r²SCAN+U run on Cu2ZnNiO4 (P4_122, tetragonal) finished: formation energy = -1.09 eV per atom
r²SCAN+U run on NiTe2O5 (P-1, triclinic) finished: formation energy = -1.15 eV per atom
HSEsol run on AuSi2P3 (P3m1, trigonal) finished: formation energy = -0.08 eV per atom
r2SCAN meta-GGA run on SnGe3O8 (Immm, orthorhombic) finished: formation energy = -1.79 eV per atom
GGA-PBEsol run on Ba2HfZrO6 (Fm-3m, cubic) finished: formation energy = -3.40 eV per atom
r²SCAN+rVV10 run on Hg3SbO2F6 (R-3m) finished: formation energy = -1.60 eV per atom
r2SCAN meta-GGA run on BeSiP2 (Pca2_1, orthorhombic) finished: formation energy = -0.45 eV per atom
r2SCAN meta-GGA run on Hf2FeCo (Fm-3m) finished: formation energy = -0.28 eV per atom
r²SCAN+rVV10 run on HgCd3Se4 (P-4m2, tetragonal) finished: formation energy = -0.60 eV per atom
r²SCAN+rVV10 run on 2H-NbTe2 (P63/mmc) finished: formation energy = -0.54 eV per atom
r2SCAN meta-GGA run on RbYTe2 (P6_3/mmc, hexagonal) finished: formation energy = -1.66 eV per atom
GGA-PBEsol run on HfNiPtBe3 (P2_13, cubic) finished: formation energy = -0.71 eV per atom
r²SCAN+rVV10 run on SnGe3Te4 (R3m) finished: formation energy = -0.09 eV per atom
r2SCAN meta-GGA run on tungsten-bronze-type K3Li2Nb5O15 finished: formation energy = -2.77 eV per atom
r²SCAN+rVV10 run on Ba3ZnTe2S3 (P63/m) finished: formation energy = -1.74 eV per atom
r2SCAN meta-GGA run on Ti4NbN5 (R-3m, rhombohedral) finished: formation energy = -1.78 eV per atom
r2SCAN meta-GGA run on KTP-type KGa(PO4)F finished: formation energy = -2.55 eV per atom
r²SCAN+rVV10 run on AgHgCdInS4 (Pc, monoclinic) finished: formation energy = -0.52 eV per atom
r²SCANh run on K2CdGeTeSeS2 (Cm, monoclinic) finished: formation energy = -0.94 eV per atom
r²SCAN+D4 run on HgV2O6 (Pbca, orthorhombic) finished: formation energy = -2.09 eV per atom
r2SCAN meta-GGA run on WRe8C (P3m1, trigonal) finished: formation energy = 0.02 eV per atom
r²SCAN+U run on Cu3MoO6 (Pa-3, cubic) finished: formation energy = -1.24 eV per atom
r2SCAN meta-GGA run on La2Ni2I (C2, monoclinic) finished: formation energy = -0.79 eV per atom
r2SCAN meta-GGA run on Na3NbO4 (I-43m) finished: formation energy = -2.43 eV per atom